Calculated properties

Formula; Space group; Theory; Computed band gap Eg [eV]
cubic Al1 Cr1 Hf1 Ru1; No. 216; HISS; 0.89